Computed values

Compound  Symmetry  System  Method  Remark  Defect formation energy [eV]
rhombohedral calcium lead fluoride CaPbF4  R-3m, #166  neutral Pb vacancy (V_Pb), 24-atom supercell under -1% (0001) biaxial strain ({111} of the parent cubic lattice), pure-element chemical potentials  DFT (PBE)  doubtful: it includes the strain energy of another functional's geometry  4.94